| Formula | Case | Functional | Result |
|---|---|---|---|
| reaction dmbd* + O* → CH3C(CH)C(CH2)CH3* + OH* on Ru(10-11) | dmbd: 2,3-dimethylbutadiene | rev-vdW-DF2 | r(C···H) of the scissile bond in the transition structure 1.37 angstrom; H–O distance in the transition state, forming bond 1.36 angstrom; imaginary frequency of the transition state (magnitude, rigid slab) 1542 cm^-1; Bader charge on the adsorbate in the transition state (net) -1.14 e; zero-point vibrational energy correction to the forward reaction barrier -0.17 eV |
| the reaction Mo((CH3)3CN)2(N(CH3)2)2* → Mo((CH3)3CN)2(CH3NCH2)(N(CH3)2)* + H* on Mo(110) precovered with 1.7 N(CH3)2 per nm² | 1.75 nm² cell | rev-vdW-DF2 | r(C···H) of the scissile bond in the transition structure 1.56 angstrom; imaginary frequency of the transition state (magnitude, rigid slab) 983 cm^-1; Bader charge on the adsorbate in the transition state (net) -1.93 e; zero-point vibrational energy correction to the forward reaction barrier -0.15 eV |